trigonal RbHgInBr<sub>6</sub> [P312], on the lattice of CsHgInBr6; DD-PBE0 (remark: doubtful: a control may not isolate what it is meant to, or may not be quite as described); calculated direct gap E<sub>g</sub>,dir 4.598 eV
15R-silicon carbide, at 20 GPa; hybrid DFT (HSE06); calculated direct gap E<sub>g</sub>,dir 4.313 eV [experimental value: SiC (cubic, F-43m) at ambient pressure: smallest direct gap = 6.0 eV (300 K)]
trigonal CdZn<sub>5</sub>S<sub>4</sub>Se<sub>2</sub> [P3m1], at 1 GPa; DFT (LDA); calculated direct gap E<sub>g</sub>,dir 1.319 eV
monoclinic TaGaSeCl<sub>4</sub> [C2], -2% uniaxial strain along [100]; M05-2X; calculated direct gap E<sub>g</sub>,dir 4.937 eV
Al$_2$GaInN$_4$ [#111]; DFT (LDA); calculated direct gap E<sub>g</sub>,dir 2.112 eV
rhombohedral LuScB<sub>2</sub>O<sub>6</sub> [R-3], +1% uniaxial strain along [0001], other dimensions held; hybrid DFT (HSE06); calculated direct gap E<sub>g</sub>,dir 6.545 eV; E<sub>strained</sub> − E<sub>unstrained</sub> 0.642 meV atom⁻¹; uniaxial stress σ (positive in tension) 1.917 GPa
KLi2Sb [Pmmn], on the lattice of KLi2As; DFT-PBEsol; calculated direct gap E<sub>g</sub>,dir 0.892 eV
orthorhombic CdPb<sub>2</sub>S<sub>3</sub> [Immm]; DFT-PBEsol; calculated direct gap E<sub>g</sub>,dir 1.118 eV
trigonal CdZn<sub>2</sub>Te<sub>3</sub> [P31m]; OFR2; calculated direct gap E<sub>g</sub>,dir 1.105 eV
trigonal ScInGaN<sub>3</sub> [P3m1]; GW (G0W0@HSE06); calculated direct gap E<sub>g</sub>,dir 2.981 eV
RbCsPdC2 [P3m1]; hybrid DFT (HSE06); calculated direct gap E<sub>g</sub>,dir 2.542 eV
tetragonal BeS (beryllium sulfide) [P4<sub>2</sub>/mnm]; r2SCAN0; calculated direct gap E<sub>g</sub>,dir 5.931 eV
IrPSe [Pmn21]; HSEsol; calculated direct gap E<sub>g</sub>,dir 2.168 eV
thortveitite-type yttrium disilicate, +1.5% biaxial strain in the (100) plane, other dimensions held; DFT-PBEsol; calculated direct gap E<sub>g</sub>,dir 4.748 eV
tetragonal Li<sub>2</sub>MgZnBi<sub>2</sub> [P-4m2], on the lattice of Li2MgZnSb2; DFT (r2SCAN); calculated direct gap E<sub>g</sub>,dir 0.492 eV
orthorhombic BeMg<sub>2</sub>O<sub>3</sub> [Imm2]; DFT (r2SCAN); calculated direct gap E<sub>g</sub>,dir 4.895 eV